Simulation summary

atomic H overlayer on Cu(100), 10.2 hydrogen atoms per square nanometer / RPBE on rescaled rev-vdW-DF2 geometries (remark: the same calculation in rev-vdW-DF2 missed its lab check on pure metals; metastable, as a structure with another adatom moved lies lower) / mean adsorption energy per H atom (H taken from gaseous ½ H2, negative if exothermic): 0.08 eV
layer of atomic H on the N-terminated ε-TaN(10-11) surface, 9.5 hydrogen atoms per square nanometer / rev-vdW-DF2 (remark: this method missed its lab check on pure metals) / mean adsorption energy per H atom (H taken from gaseous ½ H2, negative if exothermic): -0.70 eV
atomic H overlayer on Pd(111), 10.1 hydrogen atoms per square nanometer / rev-vdW-DF2 (remark: this method missed its lab check on pure metals) / mean adsorption energy per H atom (H taken from gaseous ½ H2, negative if exothermic): -0.54 eV